DFT results

transition-state theory on HSE06-D3(BJ)//r2SCAN+rVV10 gives the reaction O-H* + TiCp(OMe)3 → O-Ti(C5H5)(OMe)2* + MeOH (first ligand exchange) on α-cristobalite SiO2(101) with 4.9 single silanols per nm² (1.63 nm² cell) (remark: r2SCAN+rVV10 missed its lab check on barriers) a log10 of the rate constant of crossing the barrier in s⁻¹ (from the adsorbed state, 100 °C) of 4.7, a log10 of the rate constant of crossing the barrier in s⁻¹ (from the adsorbed state, 200 °C) of 6.1, a log10 of the rate constant of crossing the barrier in s⁻¹ (from the adsorbed state, 300 °C) of 7.1 and a log10 of the rate constant of crossing the barrier in s⁻¹ (from the adsorbed state, 400 °C) of 7.7.